Computed values

compound, symmetry, case, theory, remark, largest spin moment on one atom [μB]
K₆MnSe₄, No. 186, spins alternating (0001) planes, GGA-PBE, -, 4.617
F₇HfNiTl, No. 63, -, r²SCAN, -, 1.790
Cs₄F₁₂MnNi₃, No. 166, -, HSE03, -, 4.656
CoMo₆Pt, No. 200, -, GGA-PBEsol, doubtful, 1.019